First-principles data

| Compound | Space group | Case | Functional | Remark | Result |
|---|---|---|---|---|---|
| tetragonal BaIn2Ga2 | I4/mmm, No. 139 | - | HSEsol+SOC | - | density of states within about 0.2 eV of the Fermi energy 0.200 states/eV per atom |
| rhombohedral K2TlAsCl6 | R3, No. 146 | - | HSE06 | doubtful: the cell may not be fully relaxed | calculated E_g (direct) 3.115 eV |
| orthorhombic ordered In0.8Al0.2P0.2As0.8 | Imm2, No. 44 | - | LDA | - | cell volume per atom 25.9 A^3/atom |
| tetragonal FePdCu2 | P4mm, No. 99 | - | r²SCAN | - | density of states within about 0.2 eV of the Fermi energy 0.490 states/eV per atom; avg. Fermi velocity v_F 5.071 10⁵ m/s; spin polarisation of the electronic states near the Fermi level -45.42 %; maximum local spin moment 3.180 Bohr magnetons |
| monoclinic Ag5Sn | C2, No. 5 | -3% biaxial strain in the (100) plane | LDA | - | cell volume per atom 16.6 A^3/atom |
| monoclinic Sr2HfSnO6 | C2/m, No. 12 | on the lattice of Sr2TiSnO6 | HSE06 | - | calculated E_g (direct) 6.667 eV |
| Mo2SnN | P63/mmc | - | PBEsol | doubtful | phonon-induced electrical resistivity parallel to the basal plane at room temperature 100.2 micro-ohm cm; phonon-limited resistivity along the c axis at room temperature 100.1 micro-ohm cm; e-ph coupling constant 1.733; conduction-electron mean free path at room temperature 1.277 nm |
| CaTiPt2In | I-4m2 | - | PET-MAD-S 1.6 (machine-learned potential) | - | E_form -0.83 eV/atom |